Simulation summary

Ca2Ni2Ga3 (C2/m), (100) surface, 4.5 Å film by r2SCAN meta-GGA => surface energy γ 0.95 J/m^2
NbVO5 (010) surface (P2_1/m, No. 11), 7.4 Å film by DFT (PBEsol) => surface energy γ 0.54 J/m^2
Ta3Al2 (P4/mbm), (100) surface, 6.9 Å film by EAM (force field) => surface energy γ 1.09 J/m^2
TiGeO4 (001) surface (P2_1/c, No. 14), 4.9 Å film by rigid-ion Morse (force field) => surface energy γ 1.82 J/m^2
chalcopyrite CdSiSb2 (110) surface, 9.0 Å film by PET-OMat-S+D3(BJ) (machine-learned potential) => surface energy γ 0.57 J/m^2
NbGa (001) surface (I4_1/amd, No. 141), 4.9 Å film by TM (remark: doubtful: it includes the strain energy of another functional's geometry) => surface energy γ 2.04 J/m^2
V2Fe (10-10) surface (P-3m1, No. 164), 14.0 Å film by r2SCAN meta-GGA => surface energy γ 3.32 J/m^2
Cs2GeBr6 (110) surface (Fm-3m, No. 225), 7.5 Å film by HSE06 hybrid DFT => surface energy γ 0.08 J/m^2